DFT results

c-BN, substitutional Si impurity at the B site complexed with a missing N atom, charge 0, spin 1, about C3v symmetry, nucleus: B with 3 N at 1.54 to 1.56 Å and 1 Si at 2.18 Å, 2.18 Å from the atom with the most spin, mean of 3 alike / DD-PBE0 on HSE06 geometries / ¹¹B Fermi contact term A_iso 81.1 MHz / dipolar hyperfine coupling T of ¹¹B (A∥ = a_iso + 2T) 13.3 MHz / nuclear quadrupole coupling constant of ¹¹B 0.47 MHz / net spin within the atom's Voronoi cell 0.356 electrons